{"compound": "the gas-phase dissociation CoEt(CO)4⁺ → Co(CO)4 + C2H5⁺", "method": "ωB97M-V//ωB97X-D3(BJ)", "remark": "not checked against measurements; the double hybrid and the other functionals disagree", "D(0 K) [eV]": 2.23}
{"compound": "the reaction HCOOH* → HCO* + OH* on Ir(211) precovered with 12.8 F per nm²", "system": "1.09 nm² cell", "method": "r2SCAN+rVV10//rev-vdW-DF2", "remark": "the same calculation in rev-vdW-DF2 missed its lab check on clean surfaces' barriers; the layer rearranges into a higher form than its reference, and a lower one may exist; the barrier may be too high, as the path starts above the reactants' lowest state", "reverse activation energy relative to the separately adsorbed products [eV]": 0.97}
{"compound": "Zr at an Nb site in a-Ni60Nb40", "system": "averaged over sites", "method": "r²SCAN", "remark": "a learned potential made the glass", "atoms-in-molecules (AIM) charge on Zr [e]": 1.40, "V_B(Zr) [Å³]": 13.8, "m_Zr [μ_B]": 0, "d_NN of Zr [Å]": 2.62}
{"compound": "the aqueous cleavage of the Si-O bond of Si(NH2)(OH)2-OSiH3 (a cluster model of silicon oxynitride) by water (helped by NH3)", "system": "3 further explicit waters, etchant at 1 mol/L, associative path", "method": "ωB97M-V/SMD//B3LYP-D4", "remark": "this method missed its lab check; probably overstates the barrier, as another protonated group would leave first", "ΔE‡_elec(gas) contribution to ΔG‡ (25 °C) [kJ mol⁻¹]": 110.0, "implicit solvation contribution to the free energy barrier at 25 °C [kJ mol⁻¹]": -41.2, "contribution of the zero-point energy change to the free energy of activation at 25 °C [kJ mol⁻¹]": -5.2, "thermal enthalpy contribution to the Gibbs free energy of activation at 25 °C [kJ mol⁻¹]": -0.1, "entropy term (-TΔS) of the free energy barrier at 25 °C [kJ mol⁻¹]": -1.4}